NbSe4W (P2/m, No. 10), on the lattice of NbWS4 by r²SCAN+rVV10 → average DOS within approximately ±0.2 eV of the Fermi level 0.470 states/eV per atom
CuInMg2Se4 (Cm, No. 8) by r²SCAN+rVV10 (remark: doubtful: the gap is so narrow that the bands may be inverted) → mh* (harmonic average over directions) 0.297 m_0